{"formula": "B3 AlP", "case": "interstitial Mg, charge state +2", "xc": "DFT-PBEsol", "isotropic on-site force constant of Mg [eV/Å²]": 9.5}